{"formula": "Ge2STe", "sg": "Cm", "case": "(010) facet, 11.9-Å-thick slab", "xc": "TPSS", "ionization energy [eV]": 4.78}